DFT results

## VSi2C3 (Cm, monoclinic)
optB86b-vdW results
remark: doubtful: it includes the strain energy of another functional's geometry
energy relative to the Cmc21 order with 44% unlike pairs: 11.16 meV/atom